AsN4O4Sb3 (space group P1) by DFT (LDA) (remark: doubtful: it includes the strain energy of another functional's geometry) => alloy formation enthalpy from the Cc parent compounds SbNO and AsNO -1.329 meV per atom